Simulation summary

Crystal & Case & Theory & d$_{NN}$(Ni–C) at q = +1 [angstrom] & d$_{NN}$(Ni–C) at q = 0 [angstrom] \\
\hline
zinc-blende silicon carbide & Ni in an interstitial position (Ni$_{i}$) & HSE06 & 1.93 & 1.98 \\